r2SCAN+rVV10 gives tetragonal Y$_2$Sn$_3$Sb (space group I4$_1$/amd, No. 141) a shear modulus of 39 GPa and an E-modulus of 98 GPa.
r2SCAN predicts that tetragonal Hf$_4$CoGa (space group P4/nbm, No. 125) has a shear modulus of 32 GPa and an E-modulus of 87 GPa.
r2SCAN+rVV10 gives double perovskite Ba$_2$NiMoO$_6$ (space group Fm$\bar{3}$m, No. 225) a shear modulus of 80 GPa and an E-modulus of 204 GPa.
r2SCAN gives cubic NaFe$_4$As$_{12}$ (space group Im$\bar{3}$, No. 204) a shear modulus of 79 GPa and an E-modulus of 189 GPa.
r2SCAN+rVV10 gives monoclinic Ti$_5$NbC$_5$ (space group Cm, No. 8) a shear modulus of 173 GPa and an E-modulus of 412 GPa.
r2SCAN predicts that CaMg2N2 (space group P-3m1) has a shear modulus of 82 GPa and an E-modulus of 198 GPa.
r2SCAN predicts that hexagonal Mg$_2$Cu$_3$Zn (space group P6$_3$/mmc, No. 194) has a shear modulus of 46 GPa and an E-modulus of 119 GPa.
r2SCAN predicts that CeAu₂Al₂ (space group P4/nmm) has a shear modulus of 41 GPa and an E-modulus of 108 GPa.
r2SCAN+rVV10 predicts that monoclinic Hf$_3$C$_2$O (space group C2/m, No. 12) has a shear modulus of 169 GPa and an E-modulus of 409 GPa.
PBEsol gives rhombohedral Sn$_4$As$_3$ (space group R$\bar{3}$m, No. 166) a shear modulus of 35 GPa and an E-modulus of 86 GPa.
PBEsol gives hexagonal BaPt (space group P6$_3$/mmc, No. 194) a shear modulus of 20 GPa and an E-modulus of 54 GPa.
r2SCAN gives monoclinic Zn$_2$TeO$_5$ (space group C2/c, No. 15) a shear modulus of 46 GPa and an E-modulus of 125 GPa.
r2SCAN gives trigonal Ra$_3$Si$_6$O$_9$N$_4$ (space group P3, No. 143) a shear modulus of 55 GPa and an E-modulus of 139 GPa.
r2SCAN predicts that tetragonal CaZrAs$_2$ (space group I4$_1$/amd, No. 141) has a shear modulus of 53 GPa and an E-modulus of 130 GPa.
r2SCAN predicts that cubic AcAg$_4$Tl (space group F$\bar{4}$3m, No. 216) has a shear modulus of 27 GPa and an E-modulus of 72 GPa.
r2SCAN gives Rb2Te3O7 (space group P-1) a shear modulus of 11 GPa and an E-modulus of 27 GPa.
r2SCAN gives orthorhombic Sc$_7$Ni$_2$S$_2$ (space group Imm2, No. 44) a shear modulus of 46 GPa and an E-modulus of 117 GPa.
r2SCAN predicts that orthorhombic NdIrGe (space group Pnma, No. 62) has a shear modulus of 41 GPa and an E-modulus of 112 GPa.
r2SCAN predicts that rhombohedral Zr$_2$Fe$_3$Ir (space group R$\bar{3}$m, No. 166) has a shear modulus of 83 GPa and an E-modulus of 213 GPa.
r2SCAN gives hexagonal Zr$_9$Cr$_4$Fe (space group P6$_3$/mmc, No. 194) a shear modulus of 37 GPa and an E-modulus of 98 GPa.
r2SCAN+rVV10 gives orthorhombic Y$_7$Cu$_2$Te$_2$ (space group Imm2, No. 44) a shear modulus of 32 GPa and an E-modulus of 82 GPa.
r2SCAN predicts that tetragonal VNi$_{15}$Al$_4$ (space group P4/mmm, No. 123) has a shear modulus of 107 GPa and an E-modulus of 274 GPa.
r2SCAN+rVV10 predicts that BiAl₂Se₄ (space group P4/nnc) has a shear modulus of 21 GPa and an E-modulus of 50 GPa.
r2SCAN+rVV10 predicts that PrPd₂Sn₄ (space group Pnma) has a shear modulus of 24 GPa and an E-modulus of 65 GPa.
r2SCAN gives cubic Ca$_4$RhIn (space group F$\bar{4}$3m, No. 216) a shear modulus of 16 GPa and an E-modulus of 41 GPa.
r2SCAN predicts that RuZn5 (space group Immm) has a shear modulus of 68 GPa and an E-modulus of 175 GPa.
r2SCAN predicts that MgMnO4 (space group Cmcm) has a shear modulus of 46 GPa and an E-modulus of 113 GPa.
r2SCAN predicts that tetragonal MgHfPd (space group P4/nmm, No. 129) has a shear modulus of 46 GPa and an E-modulus of 119 GPa.
r2SCAN predicts that rhombohedral Na$_2$Zn$_3$Al (space group R$\bar{3}$m, No. 166) has a shear modulus of 28 GPa and an E-modulus of 69 GPa.
r2SCAN+rVV10 gives monoclinic Ag$_2$HgSiSeS$_3$ (space group Cm, No. 8) a shear modulus of 15 GPa and an E-modulus of 40 GPa.
r2SCAN+rVV10 gives LaSc3Te6 (space group P21/m) a shear modulus of 26 GPa and an E-modulus of 68 GPa.
r2SCAN+rVV10 gives tetragonal LaPdIn$_5$ (space group P4/mmm, No. 123) a shear modulus of 34 GPa and an E-modulus of 88 GPa.